DFT results

[DFT (r2SCAN)] Sc2Si2O7 in P-1: ΔH_f = -3.36 eV/atom
[r²SCAN+D4] Nb2Se2S in P21/m: ΔH_f = -1.13 eV/atom
[DFT (r2SCAN)] Cr6CN2 in P-31m: ΔH_f = -0.29 eV/atom
[DFT (r2SCAN)] NiRhAs in P4/nmm: ΔH_f = -0.43 eV/atom
[r²SCAN+D4] Bi7IrSb24S48 in P1: ΔH_f = -0.31 eV/atom
[DFT (r2SCAN)] La2Rh3Ga9 in C2/c: ΔH_f = -0.75 eV/atom
[r²SCAN+rVV10] NaTlS3 in Cmc21: ΔH_f = -0.48 eV/atom
[DFT (r2SCAN)] Sr2La2O5 in R-3m: ΔH_f = -3.34 eV/atom
[DFT (r2SCAN)] Ba24Zr5RuO36 in P-3: ΔH_f = -3.00 eV/atom
[r²SCAN+rVV10] Hf2TcPd in Fm-3m: ΔH_f = -0.63 eV/atom
[r²SCAN+rVV10] Ho2ZnSb4 in P-4m2: ΔH_f = -0.78 eV/atom
[optB86b-vdW] (NO2)8Sb7(AsF6)F42 in Immm: ΔH_f = -1.68 eV/atom
[DFT (r2SCAN)] Ti3InO in Cmcm, no spin: ΔH_f = -1.27 eV/atom
[r²SCAN+U] Fe4Ga2O9 in Cc: ΔH_f = -1.84 eV/atom
[DFT (r2SCAN)] MnNi2 in P4/mmm: ΔH_f = -0.21 eV/atom
[r²SCAN+rVV10] ZnGa2GeN4 in I-42m: ΔH_f = -0.55 eV/atom
[DFT-PBEsol] Hf15PtC8N8 in P1: ΔH_f = -1.33 eV/atom
[DFT (r2SCAN)] ErIrSi in Pnma: ΔH_f = -1.19 eV/atom
[r²SCAN+rVV10] BaWO4 in P21/c: ΔH_f = -2.89 eV/atom [expt.: BaWO4 (I41/a): formation enthalpy = -1703 kJ/mol (298 K)]
[DFT (r2SCAN)] Ta2Pd9Ag in P4/mmm: ΔH_f = -0.39 eV/atom
[r²SCAN+U] CaV3O8 in P21/m: ΔH_f = -2.58 eV/atom
[DFT (r2SCAN)] Ca2Ir2Zn in Immm: ΔH_f = -0.49 eV/atom
[hybrid DFT (HSE06)] AgScSe2 in P-3m1: ΔH_f = -1.28 eV/atom
[DFT (r2SCAN)] Pt6ZnSb in Fm-3m: ΔH_f = -0.29 eV/atom
[HSE06+D3] CuAuInGaSe4 in I-4: ΔH_f = -0.46 eV/atom
[DFT (r2SCAN)] IrTaO4 in I41md: ΔH_f = -2.06 eV/atom
[DFT (r2SCAN)] Ti2Co5BeB2 in P4/mbm: ΔH_f = -0.47 eV/atom
[r²SCAN+rVV10] Pt2Sn3 in P63/mmc: ΔH_f = -0.53 eV/atom
[DFT (r2SCAN)] Ac3Pt4Ga4 in Immm: ΔH_f = -1.07 eV/atom
[DFT (r2SCAN)] Sn7Ge16RuO48 in P1: ΔH_f = -1.72 eV/atom
[r²SCAN+rVV10] LiVP2Se6 in C2: ΔH_f = -0.59 eV/atom
[DFT (r2SCAN)] ScMo2O6 in P21/c: ΔH_f = -2.58 eV/atom